First-principles data

We ran r2SCAN meta-GGA on Zr4Al2SbP [Pm] (remark: doubtful: it includes the strain energy of another functional's geometry) and found that its energy of mixing from Zr2AlSb and Zr2AlP in the Pmn21 structure is 17.02 meV/atom.